Calculations on Ba₂WO₅ (space group Pnma) (+1.5% equibiaxial strain in (001), other strain components zero) with DFT (PBEsol) yield an energy relative to the unstrained cell of 3.532 meV/atom and a mean in-plane stress, positive in tension of 2.769 GPa.

With MACE-MPA-0 (machine-learned potential), we obtain for Ge₃Se₄ (space group C2/m) (under biaxial strain of +0.8% in the (010) plane) an energy relative to the unstrained cell of 0.648 meV/atom and a mean in-plane stress, positive in tension of 0.538 GPa.

With PET-OMAD-S (machine-learned potential), we obtain for ordered In₀.₅Ga₀.₅P (space group P3m1) (under biaxial strain of -4.5% in the (0001) plane) an energy relative to the unstrained cell of 46.01 meV/atom and a mean in-plane stress, positive in tension of -7.622 GPa.

With r2SCAN meta-GGA, we obtain for Li₆TaBiO₈ (space group Fmm2) (-1% axial strain in the [010] direction) an energy relative to the unstrained cell of 0.453 meV/atom and a uniaxial stress, positive in tension of -1.495 GPa.

Calculations on IrPtGe₂Si₂ (space group R-3m) (under biaxial strain of +2.4% in the (0001) plane) with r2SCAN meta-GGA (remark: doubtful) yield an energy relative to the unstrained cell of 10.30 meV/atom.

With vdW-DF, we obtain for 6H-ZnS (+2% equibiaxial strain in (10-10), other strain components zero) an energy relative to the unstrained cell of 7.252 meV/atom and a mean in-plane stress, positive in tension of 2.526 GPa.

Calculations on Co₄Pd (space group I4/mmm) (under biaxial strain of +1.5% in the (100) plane) with PET-OMat-S (machine-learned potential) yield an energy relative to the unstrained cell of 5.470 meV/atom and a mean in-plane stress, positive in tension of 4.867 GPa.

Calculations on V₂W₂Mo₃ (space group C2/m) (under biaxial strain of -1.5% in the (001) plane) with r2SCAN meta-GGA yield an energy relative to the unstrained cell of 10.03 meV/atom and a mean in-plane stress, positive in tension of -7.182 GPa.

Calculations on Ag₂Te₃ (space group Fdd2) (+3.6% [001]/[100] shear strain) with r2SCAN meta-GGA yield an energy relative to the unstrained cell of 2.284 meV/atom and a shear stress of 0.645 GPa.

Calculations on TiCo₂NiSi₅ (space group P3m1) (uniaxial ε_[11-20] = +1.6%, ε⊥ = 0) with GFN1-xTB (tight binding) yield an energy relative to the unstrained cell of 2.423 meV/atom and a uniaxial stress, positive in tension of 3.197 GPa.

Calculations on Li2ZnTi3O8 (space group P213) (+1.6% biaxial strain in the (001) plane, other dimensions held) with DFT (PBEsol) yield an energy relative to the unstrained cell of 4.422 meV/atom and a mean in-plane stress, positive in tension of 4.145 GPa.

Calculations on Cu₃Ge (space group Pm-3m) (+1.5% [001]/[110] shear strain) with MACE-MPA-0 (machine-learned potential) yield an energy relative to the unstrained cell of 0.327 meV/atom and a shear stress of 0.543 GPa.

Calculations on Zn7Cu (space group Fmmm) (-3% biaxial strain in the (010) plane) with r2SCAN meta-GGA (remark: doubtful) yield an energy relative to the unstrained cell of 11.07 meV/atom.

With PET-OMAD-S (machine-learned potential), we obtain for MgZrPd₂ (space group Cmmm) (under biaxial strain of +3% in the (100) plane) (remark: doubtful: it relaxed to a cell whose proportions differ from the given one's by over 8%) an energy relative to the unstrained cell of 10.90 meV/atom and a mean in-plane stress, positive in tension of 3.388 GPa.

With MACE-MPA-0 (machine-learned potential), we obtain for Ni₂GeO₄ (space group Fd-3m) (-3% axial strain in the [110] direction) an energy relative to the unstrained cell of 7.056 meV/atom and a uniaxial stress, positive in tension of -7.437 GPa.

Calculations on HfRuRhIn (space group P-43m) (under biaxial strain of +3% in the (111) plane) with r2SCAN meta-GGA yield an energy relative to the unstrained cell of 32.79 meV/atom and a mean in-plane stress, positive in tension of 10.29 GPa.